{"compound": "(100)-oriented SrCo2Ga2 surface", "space_group": "No. 139", "system": "8.3 Å slab", "method": "HISS", "remark": "doubtful: it includes the strain energy of another functional's geometry", "surface energy γ [J/m^2]": -0.38}
{"compound": "ScGa2AlO6", "space_group": "C2/c", "system": "(001) surface, 10.3 Å film", "method": "HISS", "remark": "doubtful: it includes the strain energy of another functional's geometry", "surface energy γ [J/m^2]": 1.55}
{"compound": "(10-10)-oriented V6Au surface", "space_group": "No. 148", "system": "9.7 Å slab", "method": "PET-OMAD-S (machine-learned potential)", "surface energy γ [J/m^2]": 2.29}
{"compound": "(100)-oriented BaMnP surface", "space_group": "No. 129", "system": "7.5 Å slab", "method": "DFT-PBEsol", "surface energy γ [J/m^2]": 1.04}
{"compound": "(11-20)-oriented TaNb2VC2 surface", "space_group": "No. 156", "system": "9.2 Å slab", "method": "rev-vdW-DF2", "remark": "doubtful: it includes the strain energy of another functional's geometry", "surface energy γ [J/m^2]": 3.36}
{"compound": "(001)-oriented TiNb10 surface", "space_group": "No. 12", "system": "18.5 Å slab", "method": "MACE-MPA-0 (machine-learned potential)", "surface energy γ [J/m^2]": 2.40}
{"compound": "(010)-oriented Rh5Cu surface", "space_group": "No. 12", "system": "7.5 Å slab", "method": "DFT-PBEsol", "surface energy γ [J/m^2]": 2.63}
{"compound": "Ru3Ir", "space_group": "P-6m2", "system": "(11-20) surface, 5.4 Å film", "method": "PET-OMat-S (machine-learned potential)", "surface energy γ [J/m^2]": 3.24}